Computed values

crystal & symmetry & case & theory & remark & result \\
\hline
TiSi2 & Fddd & free-standing 1.07 nm thick (001) film, with a the shortest axis and c the longest, 5 atomic layers, with 5.1 F atoms/nm² adsorbed in an ordered layer on the top face & RPBE on rescaled r²SCAN geometries & this method missed its lab check on elements' work functions & work function Φ averaged over both faces 4.62 eV \\
Mo(110) slab with a SiH adsorbate layer & - & cell cross-section 1.12 nm^2 & rev-vdW-DF2 & - & work function at a coverage of 8.0 per nm² 4.55 eV; Δq_Bader per adsorbate (mean, negative for electron gain) at 8.0 nm⁻² -0.19 e; work function at a coverage of 10.7 per nm² 4.34 eV; Δq_Bader per adsorbate (mean, negative for electron gain) at 10.7 nm⁻² -0.15 e; work function at a coverage of 12.5 per nm² 4.26 eV; Δq_Bader per adsorbate (mean, negative for electron gain) at 12.5 nm⁻² -0.14 e \\
one Sb atom on free-standing monolayer 1T-TiS2 with two S vacancies, one in each face and as close as they can be & - & where it lands, in a periodic sheet of 46 atoms & r²SCAN+rVV10 & - & work function of the atom-bearing side 5.50 eV \\
initially bare Ni(111), after adsorbing 19.2 S per nm² & - & 0.62 nm² cell & rev-vdW-DF2//r²SCAN+rVV10 & a rebuilt layer, which a real surface needn't reach; its electronic state is in doubt; r2SCAN+rVV10 missed its lab check on level shifts & electronic work function 5.52 eV; modification-induced work function change, ΔΦ 0.17 eV \\
zirconium(III) nitride & Fm-3m, No. 225 & freestanding 1.72 nm (111) film, 13 atomic layers, symmetric Zr termination & RPBE on rescaled r²SCAN geometries & this method missed its lab check on elements' work functions & electron work function 4.11 eV \\
pseudomorphic Pt on bare TiN(111), ending in Ti & - & 1 monolayer & r²SCAN+rVV10 & the slab's magnetism may be an artefact & work function, φ 4.41 eV; shortest distance between the first layer and substrate Ti atoms 2.63 angstrom; Bader charge per atom in the first layer -0.71 e; abs(μ_spin) per atom (Hirshfeld, top layer) 0.00 μB; top-layer εd relative to EF -2.79 eV \\
single-atom Rh on a suspended graphene sheet with a 4O-substituted divacancy rim & - & relaxed adsorbed position, 70 atoms per periodic cell of the sheet & r²SCAN+rVV10 & - & work function of the atom-bearing side 3.78 eV \\
epitaxial Fe strained to the in-plane lattice of Ag(110) & - & 3 ML & r²SCAN+rVV10 & two layers have merged into one denser, buckled layer & work function, φ 4.31 eV; shortest distance between the first layer and substrate Ag atoms 2.72 angstrom; Bader charge per atom in the first layer 0.19 e; abs(μ_spin) per atom (Hirshfeld, top layer) 3.10 μB; top-layer εd relative to EF -1.25 eV \\
N/Ru(0001) with 5.3 N atoms nm⁻² adsorbed on the originally clean surface & - & 0.76 nm^2 surface supercell & r²SCAN+rVV10 & this method missed its lab check on level shifts & electronic work function 5.50 eV; modification-induced work function change, ΔΦ 0.42 eV \\
initially bare W(110), after adsorbing 28.3 O per nm² & - & 0.85 nm² cell & rev-vdW-DF2//r²SCAN+rVV10 & a rebuilt layer, which a real surface needn't reach; r2SCAN+rVV10 missed its lab check on level shifts & electronic work function 6.93 eV; modification-induced work function change, ΔΦ 1.93 eV \\
pseudomorphic Ag film on the bare Ti-terminated TiN(111) surface & - & 2 ML & r²SCAN+rVV10 & the slab's magnetism may be an artefact & work function, φ 4.20 eV; shortest distance between the first layer and substrate Ti atoms 2.87 angstrom; Bader charge per atom in the first layer -0.44 e; abs(μ_spin) per atom (Hirshfeld, top layer) 0.00 μB; top-layer εd relative to EF -4.28 eV \\
adsorbate layer of CO on NiSi2(111) with Si termination & - & cell cross-section 1.15 nm^2 & rev-vdW-DF2 & - & work function at a coverage of 0.9 per nm² 4.73 eV; Δq_Bader per adsorbate (mean, negative for electron gain) at 0.9 nm⁻² -0.50 e; work function at a coverage of 3.5 per nm² 5.11 eV; Δq_Bader per adsorbate (mean, negative for electron gain) at 3.5 nm⁻² -0.60 e; work function at a coverage of 5.2 per nm² 5.04 eV; Δq_Bader per adsorbate (mean, negative for electron gain) at 5.2 nm⁻² -0.58 e \\
IrAl & Pm-3m, No. 221 & free-standing [110] NW (diameter 1.84 nm), 84-atom Al42Ir42 repeat unit & PBEsol on rescaled r²SCAN geometries & this method missed its lab check on elements' work functions & electron work function 4.50 eV \\
Ta & Im-3m & free-standing 0.47 nm thick (110) film, 2 atomic layers & PBEsol on rescaled r²SCAN geometries & this method missed its lab check on elements' work functions & electron work function 4.69 eV \\
copper dialuminide & I4/mcm, No. 140 & freestanding 0.5 nm (100) film, 5 atomic layers, symmetric Al termination, as-cut d12 = 1.09 Å to the subsurface Al layer & RPBE on rescaled r²SCAN geometries & this method missed its lab check on elements' work functions & electron work function 4.51 eV \\
an adlayer of OH on Rh(211) & - & 1.07 nm² cell & rev-vdW-DF2 & at best metastable in rev-vdW-DF2 & work function at a coverage of 9.4 per nm² 5.17 eV; Δq_Bader per adsorbate (mean, negative for electron gain) at 9.4 nm⁻² -0.41 e \\
nickel monosilicide & Pnma, No. 62 & free-standing [010] NW (diameter 0.8 nm), 14-atom Ni7Si7 repeat unit & PBEsol on rescaled r²SCAN geometries & this method missed its lab check on elements' work functions; partly reconstructed from the ideal cut & electron work function 4.59 eV \\
an adlayer of CH3C on Al/Sc-terminated Al3Sc(111) & - & 1.16 nm² cell & rev-vdW-DF2 & - & work function at a coverage of 6.9 per nm² 3.88 eV; Δq_Bader per adsorbate (mean, negative for electron gain) at 6.9 nm⁻² -1.99 e \\
osmium & P63/mmc, No. 194 & free-standing [10-10] NW (diameter 0.48 nm), 6 atoms/cell & r²SCAN & this method missed its lab check on elements' work functions; magnetic here, unlike the bulk, perhaps spuriously & electron work function 4.67 eV \\
an adlayer of CH3O on Al-terminated Al3Ta(110) & - & 1.4 nm² cell & rev-vdW-DF2 & the surface itself rearranges; may be far too high, as forms that rebuild the surface were set aside & work function at a coverage of 11.5 per nm² 2.52 eV; Δq_Bader per adsorbate (mean, negative for electron gain) at 11.5 nm⁻² -0.91 e; work function at a coverage of 12.9 per nm² 2.37 eV; Δq_Bader per adsorbate (mean, negative for electron gain) at 12.9 nm⁻² -0.90 e \\
Ir(111) slab with a NO adsorbate layer & - & cell cross-section 1.03 nm^2 & rev-vdW-DF2 & - & work function at a coverage of 1.0 per nm² 5.92 eV; Δq_Bader per adsorbate (mean, negative for electron gain) at 1.0 nm⁻² -0.52 e; work function at a coverage of 3.9 per nm² 6.01 eV; Δq_Bader per adsorbate (mean, negative for electron gain) at 3.9 nm⁻² -0.43 e; work function at a coverage of 5.8 per nm² 5.63 eV; Δq_Bader per adsorbate (mean, negative for electron gain) at 5.8 nm⁻² -0.37 e \\
pseudomorphic tantalum on a single layer of WS2 & - & 2 ML & r²SCAN+rVV10 & - & work function, φ 4.60 eV; shortest distance between the first layer and substrate S atoms 2.50 angstrom; Bader charge per atom in the first layer 0.60 e; abs(μ_spin) per atom (Hirshfeld, top layer) 0.43 μB; top-layer εd relative to EF 1.12 eV \\
Cl/Ag(111) with 6.9 Cl atoms nm⁻² adsorbed on the originally clean surface & - & 0.86 nm^2 surface supercell & rev-vdW-DF2//r²SCAN+rVV10 & r2SCAN+rVV10 missed its lab check on level shifts & electronic work function 6.51 eV; modification-induced work function change, ΔΦ 1.77 eV \\
TiN(111), with a full layer of O in the places of the next N, after adsorbing 6.5 Cl per nm² & - & 0.93 nm^2 surface supercell & RPBE//r²SCAN+rVV10 & a rebuilt layer, which a real surface needn't reach & electronic work function 6.11 eV; modification-induced work function change, ΔΦ 0.75 eV \\